{"compound": "PbZn2SnS4", "space_group": "Pmmm", "method": "PET-MAD-S 1.6 (machine-learned potential)", "volume [Å³ per atom]": 21.2}
{"compound": "CGa4Cl6O", "space_group": "R3m", "method": "DD-PBE0", "calculated smallest direct gap [eV]": 4.388}
{"compound": "Ti3Ag3Pd2", "space_group": "R-3m", "method": "PBEsol+SOC", "net magnetic moment [μB per atom]": 0.08}
{"compound": "Ir5Al", "space_group": "P4/mmm", "method": "LDA (VWN)", "calculated band gap [eV]": 0.00}